DFT results

At the LDA level, HfRuI6 (No. 162) (-1.5% biaxial strain in the (0001) plane) (remark: without LO-TO splitting) shows a highest-frequency Γ mode without LO–TO splitting of 215 cm⁻¹. At the PBEsol level, Li2TaBiO6 (No. 146) (+1.5% biaxial strain in the (0001) plane, other dimensions held) (remark: without LO-TO splitting) shows a highest-frequency Γ mode without LO–TO splitting of 754 cm⁻¹. According to r2SCAN, Cd3HgTe4 (No. 160) has a heat of formation of -0.47 eV atom⁻¹. At the PBEsol level, Nb2Fe (I4/mcm) shows an incompressibility of 213 GPa.